DFT results

Within RPBE//r²SCAN+rVV10, the reaction O(g) → O(surface) on initially clean Pd(111) after adsorption of 15.3 O atoms per nm² (surface unit cell of 0.79 nm²) (remark: r2SCAN+rVV10 missed its lab check; a rebuilt layer, which a real surface needn't reach; its electronic state is in doubt; r2SCAN+rVV10's magnetism here may be an artefact) is found to have a mean reaction energy (from zero up to this coverage) of -3.21 eV.